Computed values

Compound  Symmetry  Theory  Result
yavapaiite (ferric potassium sulfate)  -  r²SCAN+SOC  orbital moment per Fe atom for M ∥ [0.85 −0.26 1] 0.016 Bohr magnetons; orbital moment per Fe atom for M ∥ [−0.96 1 0.97] 0.015 Bohr magnetons
ZnRuCoTi  P4mm  r²SCAN+SOC  orbital moment μ_L of Ti for spins parallel to the a axis -0.010 Bohr magnetons; orbital moment μ_L of Ru for spins parallel to the a axis 0.006 Bohr magnetons
SrFeF5  Cm  r²SCAN+SOC  orbital moment per Fe atom for M ∥ [−0.57 0.19 1] 0.011 Bohr magnetons; orbital moment per Fe atom for M ∥ [0.56 −0.22 1] 0.011 Bohr magnetons
MgNiPt2  I4/mmm  r²SCAN+SOC  orbital magnetic moment of platinum with spins along c 0.057 Bohr magnetons; orbital moment μ_L of Ni for spins parallel to the a axis 0.033 Bohr magnetons